Simulation summary

| Formula | Space group | Case | Method | Result |
|---|---|---|---|---|
| zinc-blende MgSe | F-43m | - | PBE+D3(BJ) | volume per atom 26.5 Å^3/atom |
| Y2C (diyttrium carbide) | R-3m | +3% uniaxial deformation along [0001] | PBEsol | average transverse strain -0.291 % |